Calculated properties

Formula & Symmetry & Method & Binding energy of the exciton by the Wannier-Mott model [eV] & Radius of the exciton by the Wannier-Mott model [Å] \\
\hline
LiAuI2 & P-42m & the Wannier-Mott model (on r2SCAN's masses and permittivity) & 0.154 & 10.6 \\
Rb3SbAs6 & R3 & the Wannier-Mott model (on r2SCAN's masses and permittivity) & 0.197 & 7.9 \\
trigonal KNa$_5$O$_3$ (potassium sodium oxide) & P3m1 & the Wannier-Mott model (on r2SCAN's masses and permittivity) & 0.556 & 4.4 \\
hexagonal calcium zinc oxysulfide & P6$_3$mc & the Wannier-Mott model (on r2SCAN's masses and permittivity) & 0.129 & 12.6 \\
tetragonal zinc tantalate & P4$_2$/mnm & the Wannier-Mott model (on r2SCAN's masses and permittivity) & 0.433 & 3.3 \\
tetragonal Cs$_2$CaBr$_4$ (cesium calcium bromide) & I4/mmm & the Wannier-Mott model (on r2SCAN's masses and permittivity) & 0.727 & 3.7 \\
monoclinic Cs$_2$Ag$_2$BeP$_2$ (cesium silver beryllium phosphide) & C2/m & the Wannier-Mott model (on r2SCAN's masses and permittivity) & 0.452 & 3.7 \\
trigonal LaTiSbO$_6$ & P312 & the Wannier-Mott model (on r2SCAN's masses and permittivity) & 0.559 & 3.0 \\
Y3CHSe2 & P63/mmc & the Wannier-Mott model (on r2SCAN's masses and permittivity) & 0.035 & 20.6 \\
monoclinic sodium germanide & C2/c & the Wannier-Mott model (on r2SCAN's masses and permittivity) & 0.032 & 24.5 \\